[DD-PBE0 on HSE06 geometries] β-Si₃N₄, vacant N site complexed with Ti at the Si position, charge -2, spin 1/2, on the N site with 3 Si at a mean 1.74 Å, about Cs symmetry, nucleus: Ti with 3 N at 2.00 to 2.02 Å, part of the defect and with the most spin (remark: transition-metal guests' couplings missed their lab check; the orbital term is left out, and may be large): dipolar hyperfine constant T for ⁴⁷Ti (A∥ = a_iso + 2T) = -11.8 MHz
[BEEF-vdW on rescaled rev-vdW-DF2 geometries] substitutional bromine impurity on a host site 0.7 Å below the stepped (321) face of molybdenum, Br relaxes off the site (remark: the same calculation in rev-vdW-DF2 missed its lab check on pure metals): ΔE for host + HBr(g) → host with Br replacing one Mo + ½ H₂(g) + Mo(s) = -0.94 eV, energy of the impurity at this site relative to the same kind of site 4.0 Å deep (negative means more stable here) = -4.83 eV
[ωB97X-D3(BJ)] precursor complex for gas-phase formation of W(OH)₂Cl₄ by addition of WOCl₄ and H₂O, singlet: entropy difference ΔS vs. free reactants (298 K, 1 bar) = -123.0 J/(mol K), net charge of the first reactant fragment from Hirshfeld population analysis = -0.18 e
[B2GP-PLYP-D3(BJ)//ωB97X-D3(BJ)] GaH₂(OH)(g) dissociating to GaH₂(g) and OH(g) (remark: not checked against measurements): bond cleavage energy at 0 K = 4.62 eV
[scalar-relativistic ωB97M-V] isolated Pd⁰–Te⁰ atom pair, lowest electronic state found, relative to the separate atoms (remark: not checked against measurements): two-body interaction energy at 0.35 Å separation = 9005.3 eV, two-body interaction energy at 0.4 Å separation = 6229.0 eV, two-body interaction energy at 0.45 Å separation = 4511.6 eV, two-body interaction energy at 0.5 Å separation = 3360.0 eV, two-body interaction energy at 0.6 Å separation = 1912.5 eV, two-body interaction energy at 0.7 Å separation = 1102.5 eV
[DFT-PBEsol] Rh [Fm3̄m], type A step (close-packed edge, {100}-type riser) between (111) terraces, unreconstructed, one layer high, from the vicinal (557) surface with terraces 13.1 Å wide, for the Rh atom with 7 neighbours within 3.20 Å: outward displacement from the bulk position normal to the vicinal surface = -0.12 Å, average bond length change relative to bulk = -1.8 %, occupied d-band center relative to the Fermi level = -2.30 eV
[rev-vdW-DF2//r2SCAN+rVV10] hydroxylated cubic bixbyite In₂O₃(111) (initial bridging OH density 3.4 nm⁻²) at an adsorbed HCl coverage of 2.3 nm⁻², reaction HCl(g) → HCl(surface, split or whole), 1.78 nm² cell (remark: not checked against measurements; a rebuilt layer, which a real surface needn't reach): mean reaction energy between zero coverage and this coverage = -1.64 eV, coverage-averaged reaction energy, 1.1 nm⁻² → this coverage = -1.40 eV
[transition-state theory with Eckart tunneling on ωB97M-V//ωB97X-D3(BJ)] gas-phase reaction Hf(CH3O)(MeCp)2(CH3) + C6H5OH → Hf(OC6H5)(CH3O)(MeCp)(CH3) + MeCpH, second reactant: a molecular model of a phenolic hydroxyl; surface modeled: an oxidised carbon mask, or a resist; MeCpH: 1-methylcyclopentadiene (remark: not checked against measurements; part of the path wasn't followed, so the barrier may be higher): log10 of the reaction efficiency k/k_coll at 100 °C in the high-pressure limit = -13.7, log10 of the reaction efficiency k/k_coll at 200 °C in the high-pressure limit = -12.4, log10 of the reaction efficiency k/k_coll at 300 °C in the high-pressure limit = -11.5, log10 of the reaction efficiency k/k_coll at 400 °C in the high-pressure limit = -10.8
[r2SCAN+rVV10] H/Ge(100)-(2×1) with H-Ge-Ge-H dimers, etch step (*Ge)2(*GeH)GeH + H2O(g) + H2O(g) → (*Ge)2GeH(OH) + *GeH2 + H2O(g) (H2O breaking the Ge-Ge dimer bond, with a second H2O as the proton's relay), 1.28 nm² cell (remark: its k-points omit Γ, so the gap may be too wide): vacuum-referenced highest occupied eigenvalue of the slab prior to the step = -4.92 eV, E_LUMO (slab, before reaction, vs. vacuum) = -3.54 eV, vacuum-aligned highest occupied level of the product slab, free of gaseous products = -4.80 eV, E_LUMO of the reacted slab (E_vac = 0, any gas product removed) = -3.31 eV
[DFT-r2SCAN] a-In–Ga–Zn–O with cation ratio In:Ga:Zn = 10:1:1, O atom (bonded to 2 In and 1 Ga; 3.00 Å from the defect) at an O vacancy (charge +2; the missing O was bonded to 3 In; nearest metals In at 1.9 Å, In at 2.2 Å, In at 2.6 Å, In at 3.5 Å and In at 3.7 Å) (remark: such values missed their lab check; a learned potential made the glass; the structure isn't a minimum in HSE06; includes a lasting rearrangement of the glass): ¹⁷O QCC (C_Q) = 5.99 MHz, EFG asymmetry parameter η = 0.46
[DFT-HSE06] wurtzite Al0.75Sc0.25N with Ca on 4.17% of the cation sites and Si on 4.17% of the cation sites, stress-free, one quasi-random Al32Sc12Si2Ca2N48 cell (remark: the same calculation in r2SCAN+rVV10 missed its lab check): piezoelectric coupling coefficient kt^2 = 15.3 %
[rev-vdW-DF2] star-C4 adsorbed on Al-terminated θ-CuAl2(001), star-C4: three bare carbon atoms around a fourth (remark: this method missed its lab check; the surface itself rearranges): formation energy w.r.t. CH₄(g) + H₂(g) = 8.43 eV